ordered Zr₀.₅Ti₀.₅Si (space group P2₁/m, monoclinic), substitutional tantalum impurity at the zirconium site, 12.5% Ta; DFT (PBEsol); near-Fermi-level density of states (DOS, window half-width ≈ 0.4 eV) 0.359 states/eV per atom
ThWB₄ (space group Cmmm, orthorhombic), substitutional lanthanum impurity at the thorium site, 1 in 4; r2SCAN+SOC; near-Fermi-level density of states (DOS, window half-width ≈ 0.4 eV) 0.273 states/eV per atom
B2 CoFe, substitutional platinum impurity at the iron site, 1 in 16; DFT (PBEsol); near-Fermi-level density of states (DOS, window half-width ≈ 0.4 eV) 0.731 states/eV per atom; spin polarization near EF -53.02 %; net magnetic moment of the simulation cell (spin only) 68.37 μ_B; maximum local spin moment 2.726 μ_B
Ag6InSn (space group P4/mmm); DFT (PBEsol); near-Fermi-level density of states (DOS, window half-width ≈ 0.4 eV) 0.299 states/eV per atom